Simulation summary

Q: What does HSE06 give for the Ca–Li complex (CaAl–LiAl) in wurtzite AlN (space group P63mc) (charge -2, spin 1/2, about Cs symmetry, nucleus: Al with 4 N at 1.83 to 1.90 Å, 1.83 Å from the atom with the most spin, mean of 2 alike)?
A: The ²⁷Al quadrupolar coupling constant is -4.36 MHz, the η_EFG is 0.86, the N↑ − N↓ in the atom's Voronoi cell is 0.000 electrons, the spin-up minus spin-down s occupation in the atom's PAW sphere is -0.003 electrons, the net p-electron spin within the atom's projector augmented-wave sphere is -0.006 electrons and the integrated d spin density inside the atomic PAW sphere is 0.005 electrons.

Q: What does r2SCAN on HSE06 geometries give for Al-site Nb (NbAl) in sapphire (Al2O3) (charge 0, spin 1, about C3 symmetry, nucleus: Al with 6 O at 1.82 to 1.99 Å, 3.24 Å from the atom with the most spin, mean of 3 alike)?
A: The ²⁷Al quadrupolar coupling constant is -3.38 MHz and the N↑ − N↓ in the atom's Voronoi cell is 0.005 electrons.